{"formula": "Nb6Mo5Rh", "sg": "Immm", "case": "(001) surface, 13.5 Å film", "xc": "HSE06 hybrid DFT", "work function Φ [eV]": 4.56}
{"formula": "ZrSeTe", "case": "I substituting for Se in a sheet, 1 in 12", "xc": "HSE06 hybrid DFT", "remark": "doubtful: the k-mesh, or the interpolation on it, may be too coarse", "work function Φ [eV]": 4.90}
{"formula": "Ge1 Se1 Te1", "sg": "C2/m, monoclinic", "case": "free-standing 2D crystal, 2 layers", "xc": "rVV10", "work function Φ [eV]": 4.99}
{"formula": "Cr5 Fe3", "sg": "Cmmm, orthorhombic", "case": "(010) slab, 7.9 Å film", "xc": "r2SCAN+rVV10", "remark": "doubtful: the cells may be in different spin or electronic states, so their differences needn't come from the stated change", "work function Φ [eV]": 4.96}